Q: What does B3LYP-D4/C-PCM give for the second transition state in the aqueous cleavage of the Si-N bond of Si(OSi(OH)3)(OH)2-NHSiH3 (a cluster model of nitride with silica on it) by H2F3⁻ (3 further explicit waters, etchant at 1 mol/L, associative path; at this point: Si-N breaks)?
A: The Si–N(leaving group) distance is 2.490 angstrom and the magnitude of the unstable-mode frequency is 123 cm-1.